Calculated properties

* zinc blende GaN with Sr on 16.7% of the cation sites and Ge on 16.7% of the cation sites, stress-free, one quasi-random Ga32Sr8Ge8N48 cell: r2SCAN+rVV10 effective coordination number (ECN) of N 3.4, mean interatomic distance from N to its bonded neighbors 1.948 angstrom
* the reaction SiH3CH3* → SiH2CH3* + H* on Si-terminated TaSi2(10-12) precovered with 7.9 Br per nm², 1.53 nm² cell: harmonic transition-state theory on r2SCAN+rVV10//rev-vdW-DF2 (remark: the same calculation in rev-vdW-DF2 missed its lab check on clean surfaces' barriers; the surface itself rearranges; an adsorbed state may be short-lived; the layer has a lower arrangement that the search missed; the layer rearranges into a higher form than its reference, and a lower one may exist; may include a further rebuilding of the surface; only an estimate, as no saddle converged) log10(k1/s⁻¹), forward step, T = 200 °C -1.2, log10(k1/s⁻¹), forward step, T = 300 °C 1.0, log10(k1/s⁻¹), forward step, T = 400 °C 2.5
* amorphous 2:1:1 indium-gallium-zinc oxide, O atom (bonded to 2 In and 2 Zn; 3.71 Å from the defect) at two interstitial H from a split H2 (charge 0; as one H on metal and a hydroxyl; the metals nearest to either H are In at 1.7 Å, Zn at 2.5 Å, Ga at 2.6 Å, In at 2.6 Å and Ga at 3.0 Å): HSE06 on r2SCAN geometries (remark: such values missed their lab check; a learned potential made the glass; the structure isn't a minimum in HSE06; the sign means little, as η is near 1) electric quadrupole coupling constant C_Q of the O-17 nucleus 3.66 MHz
* amorphous 3:2:1 indium-gallium-zinc oxide, Zn atom (bonded to 4 O; to 5 O without the defect; 2.12 Å from the defect) at an O vacancy holding one H (charge +1; as H on metal; the missing O was bonded to 2 In, 1 Ga and 1 Zn; nearest metals Ga at 1.8 Å, Zn at 2.1 Å, In at 2.2 Å, In at 2.5 Å and In at 3.4 Å): DFT (r2SCAN) (remark: not checked against measurements; a learned potential made the glass; without the cell's charged background, about 0.2 eV higher per unit of positive charge; with the core hole its sign may differ) ΔEB(Zn 1s, initial state) with respect to the pristine-film Zn average 0.25 eV, Zn 1s binding energy shift in the initial-state approximation, relative to the same atom without the defect 0.43 eV
* Ta at the Ir(111)/TiN(111) coincidence interface with N-terminated TiN, areal solute density 1/1.02 nm⁻², commensurate 16:13 surface cells, θ = 13.9°, ε(TiN) = 0.8%, 0.8%: DFT (r2SCAN) (remark: this method missed its lab check; an idealized interface, with no sites tried inside the TiN) Rice-Wang change in cleavage work per impurity atom (negative when embrittling), impurity left on the Ir side of the cleaved interface 0.33 eV, Δ(2γ_int), solute on the Ir fracture surface 0.05 J/m^2
* amorphous In-Zn-O with In:Zn = 5:1, In atom (bonded to 5 O; 3.58 Å from the defect) at interstitial H (charge +1; as a hydroxyl; nearest metals Zn at 2.4 Å, In at 2.6 Å, In at 2.7 Å, In at 3.0 Å and In at 3.1 Å): DFT (r2SCAN) (remark: not checked against measurements; a learned potential made the glass; without the cell's charged background, about 0.2 eV higher per unit of positive charge; with the core hole its sign may differ) ΔEB(In 1s, initial state) with respect to the pristine-film In average -0.09 eV, In 1s binding energy shift in the initial-state approximation, relative to the same atom without the defect 0.23 eV
* adsorbed CCF3 on Ir(100): rev-vdW-DF2 closest C(ads)–Ir(surf) contact 2.15 angstrom, C-C bond length of the adsorbed species 1.52 angstrom, C–F bond length in the adsorbate 1.36 angstrom
* m-WO3(001)-supported Co_2 cluster (bare support), lowest-lying isomer found, unreacted with the support: DFT-PBEsol (remark: the same calculation in r2SCAN+rVV10 missed its lab check; may include a change of the surface itself; an atom lies within the surface) Eb/n relative to isolated adatoms (positive = attractive) -0.06 eV, E_(N−1) + E1 − EN (adsorbed clusters and isolated adatom) -0.13 eV
* 2H polytype of WSe2 (P63/mmc) with chlorine replacing 6.25% of the selenium (2.0×10²¹ dopant atoms per cm³), layered bulk crystal, periodic neutral dopants, pristine r2SCAN+rVV10 cell, no SOC: TASK on r2SCAN+rVV10 geometries (remark: not checked against measurements) rigid-band Fermi level above the CBM of the pristine host at the same electron density 0.233 eV, rigid-band density of states at the Fermi level of the undoped host at the same electron concentration 1.5e+22 per eV per cm³
* gaseous Nb(OOH)I4: ωB97X-D3(BJ) magnitude of the dipole moment 2.04 D
* layered hexagonal (held flat) AlN with Y on 8.33% of the cation sites, clamped to the wurtzite phase's (0001) plane at 0% biaxial strain, one quasi-random Al44Y4N48 cell: r2SCAN+rVV10 Bader charge of Al (average) 2.52 e, Bader charge of Y (average) 1.93 e, Bader charge of N (average) -2.47 e
* P21/c HfO2 with 6.25% of the cations replaced by Sc and 6.25% by V, relaxed lattice parameters and positions (zero stress), one Hf28Sc2V2O64 SQS, no configurational averaging: r2SCAN+rVV10 effective coordination number (ECN) of Sc 6.2, mean interatomic distance from Sc to its bonded neighbors 2.132 angstrom, effective coordination number (ECN) of Hf 6.6, mean interatomic distance from Hf to its bonded neighbors 2.119 angstrom, effective coordination number (ECN) of V 4.5, mean interatomic distance from V to its bonded neighbors 1.840 angstrom